Simulation summary

* Pt(111) + 7.5 I/nm² (adsorbed on the bare surface), reaction 1/2 I2(g) → I(surface), 0.80 nm² supercell: r2SCAN+rVV10 (remark: this method missed its lab check; a rebuilt layer, which a real surface needn't reach; r2SCAN+rVV10's magnetism here may be an artefact) mean reaction energy (from zero up to this coverage) -1.43 eV, mean reaction energy (from 5.0 per nm² up to this coverage) -0.53 eV
* W(110) + 1.2 O/nm² (adsorbed on the bare surface), reaction H2O(g) → O(surface) + H2(g), 0.85 nm² supercell: rev-vdW-DF2//r2SCAN+rVV10 (remark: r2SCAN+rVV10 missed its lab check) mean reaction energy (from zero up to this coverage) -1.88 eV
* dimerized Si0.5Ge0.5(100) (2×1) with one Cl at each end of every dimer, after O adsorption at an areal density of 13.1 atoms per nm², reaction O(g) → O(surface), 1.23 nm² supercell: RPBE//r2SCAN+rVV10 (remark: r2SCAN+rVV10 missed its lab check on metals; a rebuilt layer, which a real surface needn't reach; one random arrangement of the alloy) mean reaction energy (from zero up to this coverage) -6.21 eV
* rearranged form of amorphous SiO2 with F, after replacing 0.7 O per nm² by 2 F each, reaction O(surface) + 2 HF(g) → 2 F(surface) + H2O(g), 1.45 nm² cell: HSE06//r2SCAN+rVV10 (remark: not checked against measurements; one patch of a glass that a learned potential made) mean reaction energy (from zero up to this coverage) -1.25 eV
* F-exchanged β-Si3N4(0001) (initially 6.0 NH2 and 6.0 NH per nm², 6.0 NH2 per nm² replaced by F), reaction NH2(surface) + 1/2 F2(g) → F(surface) + 1/2 N2(g) + H2(g), 1.50 nm² supercell: RPBE//r2SCAN+rVV10 (remark: not checked against measurements) mean reaction energy (from zero up to this coverage) -2.98 eV
* hydroxylated (0001) surface of wurtzite ZnO with 5.6 nm⁻² bridging OH, after Cl-for-OH exchange of 1.8 nm⁻², reaction OH(surface) + HCl(g) → Cl(surface) + H2O(g), 1.08 nm² supercell: HSE06//r2SCAN+rVV10 (remark: not checked against measurements; a rebuilt layer, which a real surface needn't reach; the polar slab has an unscreened field) mean reaction energy (from zero up to this coverage) -1.18 eV, mean reaction energy (from 0.9 per nm² up to this coverage) -1.13 eV
* Ag(111) + 13.9 Cl/nm² (adsorbed on the bare surface), reaction 1/2 Cl2(g) → Cl(surface), 0.86 nm² supercell: r2SCAN+rVV10 (remark: this method missed its lab check; a rebuilt layer, which a real surface needn't reach) mean reaction energy (from zero up to this coverage) -1.52 eV, mean reaction energy (from 10.4 per nm² up to this coverage) -1.28 eV
* Al(111) + 3.6 N/nm² (adsorbed on the bare surface), reaction 1/2 N2(g) → N(surface), 0.83 nm² supercell: RPBE//r2SCAN+rVV10 (remark: r2SCAN+rVV10 missed its lab check; a rebuilt layer, which a real surface needn't reach) mean reaction energy (from zero up to this coverage) -1.04 eV, mean reaction energy (from 1.2 per nm² up to this coverage) -1.27 eV